N dangling bond (backed by two Si) near the interface of Si3N4 on the polar faces of Al0.25Ga0.75N, a-Si3N4/Al0.25Ga0.75N(000-1) N-face, interface 2, 3.4 Å into the a-Si3N4 by HSE06 (remark: one site in one model; shallow levels aren't counted; the defect moves or rebonds away from this site) -> equilibrium charge state with EF = E_VBM of Al0.25Ga0.75N 1 e, thermodynamically stable charge state at EF = E_CBM in Al0.25Ga0.75N -1 e
near-interface N vacancy in Al2O3/Al0.25Ga0.75N(0001), Ga-face (0001) Al0.25Ga0.75N/Al2O3 interface 1, 4.0 Å on the Al0.25Ga0.75N side, bonded to 2 Al + 2 Ga by HSE06 (remark: one site in one model; shallow levels aren't counted) -> equilibrium charge state with EF = E_VBM of Al0.25Ga0.75N 3 e, thermodynamically stable charge state at EF = E_CBM in Al0.25Ga0.75N -1 e